Calculations on NbW2Ge2Si4 in Fmm2 (uniaxial strain ∥ [010]: -1.5%) with HSE12+SOC yield a N(E) within ~0.2 eV of EF of 0.221 states/eV per atom. With HSE06, we obtain for Ta4Nb3W in P4/mmm a N(E) within ~0.2 eV of EF of 1.008 states/eV per atom. Calculations on CoNiV2Sb4 in P-3m1 (+1.5% biaxial strain in the (0001) plane) with PBEsol yield a N(E) within ~0.2 eV of EF of 0.810 states/eV per atom, an energy relative to the unstrained structure of 3.685 meV atom⁻¹ and a direction-averaged in-plane stress σip (positive for tension) of 2.156 GPa. With r2SCAN, we obtain for Sr2Ag2PSb in P-6m2 a N(E) within ~0.2 eV of EF of 0.013 states/eV per atom.